Computed values

r2SCAN+rVV10 predicts that an unsupported (111) nanosheet comprising 5 cationic layers of m-HfO2 (P21/c) (H2O coverage of 5 per 49 Å² on each side) (remark: not checked against measurements) has a ⟨M–O⟩ bond length of 3-coordinated surface O atoms of 2.10 Å, an average Bader charge of surface O_3c of -1.31 e, a ⟨M–O⟩ bond length of 4-coordinated surface O atoms of 2.17 Å, an average Bader charge of surface O_4c of -1.35 e, a mean metal–ligand bond length of surface OH species attached to 1 metal centre of 2.14 Å and an average Bader charge of surface OH bonded to 1 cation of -0.69 e.